With PBEsol ΔSCF on r²SCAN geometries, we obtain for O on the N site in BN (F-43m, #216) (charge -1, atom: B with 3 N at 1.53 Å and 1 B at 1.64 Å, 2.3 Å from the defect) (remark: such values missed their lab check, which had only other elements) a B 1s BE shift vs. pristine crystal of -2.77 eV.